According to r²SCAN, La2Y2PtCu3 (Pmm2) (Pmm2 order with 25% unlike pairs) has a density of states within about 0.4 eV of the Fermi level of 0.801 states/eV per atom and an energy relative to the Pmm2 order with 75% unlike pairs of -0.182 meV/atom.
At the PET-OMat-S (machine-learned potential) level, Pd3Sn7 (Im-3m) shows a longitudinal speed of sound in a polycrystal of 3.188 km/s, a transverse speed of sound in a polycrystal of 1.039 km/s and an elastic Debye temperature of 123.3 K.
According to DD-PBE0, ordered KGeBr2I0.5Cl0.5 (Pm) has a calculated smallest direct gap of 4.228 eV.
According to mBEEF, Fe2WCSn (P4/mmm) (+2% biaxial strain in the (001) plane, other dimensions held) has a density of states within about 0.2 eV of the Fermi level of 0.570 states/eV per atom, a spin polarisation near the Fermi level of -68.03 % and a largest spin moment on one atom of 2.251 μB.
According to r²SCAN, Sr2ZrTiO6 (P21/c) has a volume of 13 Å³ per atom.
At the HSE06+D3 level, C2H9N4O4P (Cc) (at 1 GPa) shows a calculated smallest direct gap of 6.552 eV.
According to vdW-DF2, stannite Cu2CdGeSe4 (I-42m) has a volume of 26 Å³ per atom.
At the PBEsol level, InMg2NaSe4 (I-42m) shows a volume of 28 Å³ per atom.
At the PET-OMAD-S (machine-learned potential) level, N3Ti2Y (I4/mmm) (remark: without LO-TO splitting) shows a highest zone-center phonon frequency of 612 cm⁻¹.
At the HSE06 level, Pd2YZn3 (P6/mmm) (cell parameters taken from YPd2Al3) shows a calculated band gap of 0.0 eV.
According to HSE06, Ag2Al5CoCu2 (Cm) has a volume of 15 Å³ per atom.
At the PBEsol level, YbAg2P2 (P-3m1) shows an elastic constant C33 of 121.7 GPa, an elastic constant C44 of 39.87 GPa, a Poisson's ratio (Hill average) of 0.321, a longitudinal speed of sound in a polycrystal of 4.152 km/s, a transverse speed of sound in a polycrystal of 2.134 km/s and an elastic Debye temperature of 268.1 K.